Computed values

| Crystal | Symmetry | System | Theory | Remark | Result |
|---|---|---|---|---|---|
| Sn3SiGe | #160 | - | r2SCAN | - | theoretical density 5.158 g cm⁻³; avg. NN distance rNN 2.605 angstrom; unit-cell edge length a 4.367 angstrom; unit-cell edge length c 53.44 angstrom; mean interatomic distance between germanium and its 4 nearest neighbouring atoms 2.632 angstrom; mean interatomic distance between silicon and its 4 nearest neighbouring atoms 2.613 angstrom |
| calcium manganese fluoride CaMnF6 | #166 | constrained to the SrMnF6 lattice | PBEsol | without LO-TO splitting | highest phonon wavenumber at q = 0 (without LO–TO splitting) 600 1/cm |